crystal & space group & theory & transverse speed of sound in a polycrystal [km/s] & elastic Debye temperature [K] \\
\hline
Zn3PCl3 & Pm & HSE06 & 2.086 & 237.1 \\